Computed values

Calculations on LaLuY2O6 in Pm with HSE06+BSE yield a n(589 nm) with excitonic effects of 2.150.